Calculated properties

r2SCAN meta-GGA gives rhombohedral Pb$_2$SnSi in #160 a calculated band gap of 0.00 eV.
HSE06 hybrid DFT predicts that rhombohedral Zn$_2$Cd$_3$S$_4$Te in #160 has a calculated band gap of 1.21 eV.
HSE12 predicts that tetragonal NiCoLaP$_2$ in #119 (biaxially strained by -1% in the (001) plane) (remark: doubtful: it relaxed to a cell whose proportions differ from the given one's by over 8%) has a calculated band gap of 0.00 eV.
HSE06 hybrid DFT gives trigonal Nb$_3$TaC$_2$N$_2$ in #156 a calculated band gap of 0.00 eV.
HSE06 hybrid DFT predicts that triclinic LuRb$_3$Br$_5$Cl in #1 has a calculated band gap of 5.54 eV.
HSE06 hybrid DFT gives zinc-blende AlP in F-43m (-1.6% biaxial strain in the (111) plane) a calculated band gap of 2.20 eV. Experimentally, unstrained AlP (F-43m) has a band gap of 2.45 eV (300 K, indirect).
HSE06 hybrid DFT gives orthorhombic GaLi$_2$ in #63 (-2% strain applied along the [010] axis) a calculated band gap of 0.00 eV.
r²SCAN+D3(BJ)-ATM gives delafossite CuYO$_2$ in #166 a calculated band gap of 2.92 eV. Experiment gives CuYO2 (phase not stated) an optical gap of 3.5 eV.
DFT (PBEsol) predicts that ScYN2 in Pmmn (on the lattice of ScInN2) has a calculated band gap of 0.00 eV.
HSE12s predicts that MgSnTe2 in R-3m (at 0.5 GPa) has a calculated band gap of 0.00 eV.
HSE06 hybrid DFT gives hexagonal CuLuO$_2$ in #194 (with the lattice vectors of YCuO$_2$) a calculated band gap of 3.90 eV.
HSE06+D3(BJ) gives monoclinic TiZrTe$_4$ in #10 (under uniaxial strain of -3% in the [001] direction, other dimensions fixed) a calculated band gap of 0.00 eV.
DFT (PBEsol) predicts that hexagonal Al$_3$ZnTi$_2$ in #194 has a calculated band gap of 0.00 eV.
SCAN predicts that cubic HgCs$_2$Se in #225 has a calculated band gap of 1.92 eV.
HSE06 hybrid DFT predicts that Ag2Au in I4/mmm (+3% biaxial strain in the (001) plane, other dimensions held) has a calculated band gap of 0.00 eV.
DFT (PBEsol) gives Fe2CoNiPd4P4 in I-42m (+4.5% shear strain between [100] and [001]) a calculated band gap of 0.00 eV.